[r²SCAN] AlCa2Li [Fm-3m, cubic]: average net Bader charge per Li atom = 0.83 e, average net Bader charge per Ca atom = 1.24 e, average net Bader charge per Al atom = -3.31 e
[r²SCAN] Al2Dy [Fd-3m, cubic]: average Bader volume of Dy = 18.4 Å³, average Bader volume of Al = 20.8 Å³
[r²SCAN] Pt2Ni5Sb [Fmmm, orthorhombic]: average net Bader charge per Ni atom = 0.14 e, average net Bader charge per Pt atom = -0.55 e, average net Bader charge per Sb atom = 0.42 e
[r²SCAN] Fe5Mn3TaHf3 [P3m1, trigonal]: modulus of the manganese nuclear quadrupole coupling e²Qq/h = 19.3 MHz, max. NQR freq. (Mn) = 5.78 MHz
[r²SCAN] NpCe2Na3N6 [C2/m, monoclinic]: closest Np–N contact distance = 2.12 Å, closest Ce–N contact distance = 2.37 Å, closest Na–N contact distance = 2.58 Å
[HSE] GaIn2TlSe4 [I222, orthorhombic]: calculated minimum direct energy gap = 0.58 eV, calculated band gap in the presence of spin-orbit coupling = 0.47 eV, calculated smallest direct gap including spin–orbit coupling (SOC) = 0.47 eV
[r²SCAN+rVV10 shifted to the HSE06 gap] Sr4N2ICl [R-3m, rhombohedral]: n(0) = 2.15, electronic part of the relative permittivity (εel) = 4.60, index of refraction at 589 nm = 2.27, optical anisotropy Δn in the long-wavelength limit = 0.034, 589 nm birefringence = 0.040, Abbe number = 11
[r²SCAN] SnPdSr [P-62m, hexagonal]: cell volume per atom = 25 A^3/atom
[r²SCAN+rVV10] RhY6Te5 [C2/m, monoclinic]: 4d-projected electron count per Y site in the occupied bands = 2.1, DOS-weighted average of E − EF over occupied Y 4d states = -2.79 eV, 4d-projected electron count per Rh site in the occupied bands = 8.2, DOS-weighted average of E − EF over occupied Rh 4d states = -2.80 eV, 5s-projected electron count per Te site in the occupied bands = 1.7, DOS-weighted average of E − EF over occupied Te 5s states = -12.35 eV
[r²SCAN+U] MnPbLi4O6 [C2, monoclinic]: θCW = -32 K
[r²SCAN] PdTa3N [Cmcm, orthorhombic]: plasma frequency = 3.02 eV, root-mean-square Fermi velocity = 3.24 ×10⁵ m/s, ρ0 × λ = 18.2 ×10⁻¹⁶ Ω m², lowest free-carrier plasma energy = 2.44 eV, maximum plasma frequency = 3.56 eV, best-axis ρλ = 13.5 ×10⁻¹⁶ Ω m²
[r²SCAN+rVV10] C14H10N8S2 [P-1, triclinic]: 3p-projected electron count per S site in the occupied bands = 3.8, normalized first moment of the occupied S 3p projected density of states about the VBM = -3.31 eV
[r²SCAN+rVV10 shifted to the HSE06 gap] C6H13FO5 [P21, monoclinic]: n(0) = 1.56, electronic part of the relative permittivity (εel) = 2.43, index of refraction at 589 nm = 1.57, optical anisotropy Δn in the long-wavelength limit = 0.027, 589 nm birefringence = 0.027, Abbe number = 82
[r²SCAN+U] Na3Ba2NpO6 [C2/m]: average Bader volume of Na = 9.5 Å³, average Bader volume of Ba = 25.3 Å³, average Bader volume of Np = 15.2 Å³, average Bader volume of O = 18.4 Å³
[r²SCAN] SrOHI [Pnma, orthorhombic]: elastic stiffness C44 = 10.8 GPa, elastic stiffness C55 = 12.9 GPa, elastic stiffness C66 = 9.7 GPa
[r²SCAN] PtTmP [P-6m2, hexagonal]: average imaginary part of the interband relative permittivity (800–2500 nm) = 13